- Al3 As2 P1(110) (Cmc2$_{1}$), 11.9 Å thick layer: r2SCAN CBM depth below vacuum 3.7 eV
- C$_{3}$NH$_{5}$Br, ultrathin sheet: PBEsol CBM depth below vacuum 2.9 eV
- Al2 Ca1 Te4(100) (P4/nbm), 4.0 Å thick layer: r²SCAN+D4 CBM depth below vacuum 3.3 eV
- rhombohedral NdOF(11$\bar{2}$0), 3.9 Å thick layer: SOGGA CBM depth below vacuum 2.9 eV
- ordered MgS$_{0.2}$Se$_{0.8}$(010) (Immm), 8.1 Å thick layer: HLE17 CBM depth below vacuum 3.9 eV
- ordered MgS$_{0.8}$Se$_{0.2}$(100) (I4/mmm), 5.6 Å thick layer: rSCAN CBM depth below vacuum 3.9 eV
- O4 Sr1 Te1(001) (P2/c), 10.6 Å thick layer: r2SCAN CBM depth below vacuum 3.8 eV
- Fr2 I4 Sn1(100) (I4/mmm), 12.3 Å thick layer: PBEsol CBM depth below vacuum 3.3 eV
- Cd1 Se4 Sn3(10$\bar{1}$0) (R$\bar{3}$m), 4.8 Å thick layer: LDA CBM depth below vacuum 4.3 eV
- Hf1 Se2 (R$\bar{3}$m), ultrathin sheet, 2 ML: HSE12 CBM depth below vacuum 4.8 eV
- In5NP2Sb2 (R3m), (11-20) surface, 6.3 Å film: HSE06 (remark: doubtful: the cells may differ in a second way, such as a distortion that only some of them made, so their differences needn't come from the stated change) CBM depth below vacuum 4.2 eV
- GdVO4 (I41/amd), (100) surface, 7.2 Å film: HSE06 CBM depth below vacuum 3.7 eV